According to HSE, Mg2LiY [P4/mmm] (3 + 3 superlattice) has a ΔHf of -0.08 eV per atom.

According to HSEsol, ordered Ta₀.₅Nb₀.₅Te₂ [P3m1, no. 156] (4 + 4 superlattice) has a density of states N(E) averaged over approximately EF ± 0.4 eV of 0.620 states/eV per atom.

According to r²SCAN, ordered Sc₀.₅In₀.₅N [Pmn2₁, no. 31] (2 + 2 superlattice) has a bulk modulus B0 of 143 GPa.

According to PET-OMat-S (machine-learned potential), the Y-Zr-Co-Al compound YZrCo₂Al [Imm2, no. 44] has a bulk modulus B0 of 114 GPa.

At the HISS level, FeCoRuGe (iron cobalt ruthenium germanide) [R3̄m, no. 166] (2 + 2 superlattice) shows a volume of 12.6 Å³/atom.

According to WC, Ti2Fe2Ir2AlGa [P-4m2] (2 + 2 superlattice) (remark: doubtful: it includes the strain energy of another functional's geometry) has a ΔHf of -0.74 eV per atom.

According to TM, the Ag-Rh-Co compound AgRhCo [Pmm2, no. 25] has a magnetization M of 0.89 μB/atom.

At the WC level, Ga₂Te₃ (gallium telluride) [I4₁md, no. 109] shows a calculated E_gap of 0.84 eV. In the lab, Ga2Te3 (defect zincblende, F-43m) shows a band gap of 1.35 eV.